{"formula": "gaseous Mo(C8H11N)(CO)3 (C8H11N has SMILES CN(C)c1ccccc1)", "case": "from the crystal with space group P-1, 4 formula units per primitive cell, hypothetical packing copied from the Cr analogue", "xc": "rev-vdW-DF2", "total dipole moment μ_tot [D]": 7.86, "average molybdenum–carbon bond length [Å]": 2.250}
{"formula": "one K atom on free-standing monolayer 1H-WSe2 with two Se vacancies, one in each face and as close as they can be", "xc": "rev-vdW-DF2 on r²SCAN+rVV10 geometries", "remark": "the same calculation in r2SCAN+rVV10 missed its lab check; the top is a crossing of two electronic states; the highest hop lies on one face, not in the crossing", "energy of the transition state for crossing the sheet, with the free atom as zero [eV]": 4.30, "energy at the top of the pass-through path measured from the adatom state on the pristine monolayer [eV]": 5.19}
{"formula": "Co(0001) with adsorbed CH3CH2CH2CH2", "xc": "r²SCAN+rVV10//rev-vdW-DF2", "remark": "the same calculation in rev-vdW-DF2 missed its lab check", "energy of formation from CH4(g) and H2(g) [eV]": 2.07}
{"formula": "regular Si-Si bond with added H near the interface of nitrided SiO2 on Si(001)", "case": "1.2 angstroms inside the silicon from interface 1", "xc": "HISS", "remark": "one site in one model; shallow levels aren't counted; the defect moves or rebonds away from this site", "thermodynamically stable charge state with the Fermi level at the Si valence band maximum [e]": 1, "q(EF = EC), Si [e]": -1}
{"formula": "slab model of the orthorhombic Pca21 HfO2 (100) surface (free-standing, 8 cation layers)", "case": "polar axis along c, in-plane lattice parameters relaxed, areas refer to the as-cut cell, clean surfaces", "xc": "r²SCAN+rVV10", "remark": "not checked against measurements", "ECN of cation layer 1 from each surface, averaged over the two sides": 4.9, "ECN of cation layer 2 from each surface, averaged over the two sides": 6.2, "ECN of cation layer 3 from each surface, averaged over the two sides": 6.5, "ECN of cation layer 4 from each surface, averaged over the two sides": 6.7}
{"formula": "dissociative electron attachment to gas-phase MoSCl2 yielding MoCl2⁻ + S", "xc": "CCSD(T)//ωB97X-D3(BJ)", "remark": "not checked against measurements; a large triples correction", "0 K thermochemical threshold energy [eV]": 2.23}
{"formula": "CCHCHCCHC adsorbed on Si-terminated C49-TiSi2(021) (axes a < c < b)", "xc": "optB88-vdW//rev-vdW-DF2", "remark": "the same calculation in rev-vdW-DF2 missed its lab check", "energy of formation from CH4(g) and H2(g) [eV]": 6.93}
{"formula": "atomic oxygen incorporated interstitially just below the (111)-oriented Al surface", "case": "O coverage of 2.0 atoms/nm², most favorable site 2.15 to 4.3 Å beneath the surface", "xc": "rev-vdW-DF2", "signed vertical distance of O above the clean slab's top atoms [Å]": -2.95, "closest oxygen–aluminum contact distance [Å]": 1.89, "AIM atomic charge q_O [e]": -1.85}
{"formula": "4H-SiC", "case": "interstitial B atom, polytype 4H, defect charge +1, defect conc. 1E20/cm3, temp. 300 K, RTA, excl. free-carrier scattering", "xc": "PBEsol (partly with r²SCAN force constants) + T-matrix and Boltzmann transport", "remark": "the same calculation in r2SCAN missed its lab check on dopants that give free carriers; the defect's scattering is probably a little low; from a small supercell, whose images affect the defect strongly", "frequency at which the cumulative κL reaches 50% of its total [THz]": 3.7, "MFP at the 50% point of the phonon thermal conductivity accumulation function [nm]": 1100}
{"formula": "H2S adsorbed on the clean β-Ga2O3(010) surface", "case": "coverage 0.73 per nm², reacted: split into SH (on Ga) and H (on O), 1 S-H bond opened", "xc": "RPBE-D3//r²SCAN+rVV10", "remark": "not checked against measurements; the surface is metastable, as it has a lower form; other products may be lower", "energy of reactive adsorption from the gas phase, negative for exothermic adsorption [eV]": -2.35}
{"formula": "bare (0001)-oriented α-Al2O3 substrate", "case": "ordered monolayer of the thiol C12H26S (R-SH → RS* + H*, R = dodecyl, H* on a surface anion), molecules packed at 2.56 per nm², 1 to a cell", "xc": "rev-vdW-DF2", "remark": "this kind of calculation missed its lab check; such tilts were far too large", "inclination of the molecular tails to the surface normal [deg]": 62}
{"formula": "a-InGaZnO4", "case": "O atom (bonded to 1 In, 1 Ga and 1 Zn; 3.07 Å from the defect) at an O vacancy (charge 0; the missing O was bonded to 1 Ga and 3 Zn; nearest metals Ga at 1.5 Å, Zn at 1.5 Å, Zn at 2.6 Å, Zn at 2.7 Å and Ga at 3.6 Å)", "xc": "LAK on r²SCAN geometries", "remark": "such values missed their lab check; a learned potential made the glass", "nuclear quadrupole coupling constant C_Q of ¹⁷O [MHz]": 4.71}
{"formula": "elementary step c-(CH2CHCHCHCHCH)* → C6H6* + H* over Ir(111)", "xc": "rev-vdW-DF2", "remark": "not checked against measurements", "ΔE_rxn (species adsorbed separately) [eV]": -0.47}
{"formula": "the reaction SiHF* → SiF* + H* on W(110)", "xc": "harmonic transition-state theory on optB88-vdW//rev-vdW-DF2", "remark": "the same calculation in rev-vdW-DF2 missed its lab check on barriers", "log10 kf(200 °C) in s⁻¹": 12.8, "log10 kf(300 °C) in s⁻¹": 12.9, "log10 kf(400 °C) in s⁻¹": 12.9, "log10 kb (s⁻¹ per site, unit coverages) at 300 °C": 9.2}
{"formula": "single gas-phase pair of neutral Kr and Hf atoms", "case": "lowest-energy electronic state found", "xc": "scalar-relativistic r²SCAN", "energy of the next electron configuration found above the lowest at 1.8 Å separation [eV]": 0.05, "energy of the next electron configuration found above the lowest at 2 Å separation [eV]": 0.04, "energy of the next electron configuration found above the lowest at 2.2 Å separation [eV]": 0.04, "energy of the next electron configuration found above the lowest at 2.4 Å separation [eV]": 0.03, "energy of the next electron configuration found above the lowest at 2.6 Å separation [eV]": 0.01, "energy of the next electron configuration found above the lowest at 2.8 Å separation [eV]": 0.04}
{"formula": "ruthenium at the Σ5 (210)[001] symmetric tilt grain boundary in fcc rhodium", "case": "Γ = 1/0.81 atoms/nm²", "xc": "RPBE", "remark": "only its sign in r2SCAN was checked against measurements", "change in Griffith work of interfacial separation per solute atom (Rice-Wang, negative if embrittling), solute at the energetically preferred site on either fracture surface [eV]": 0.01}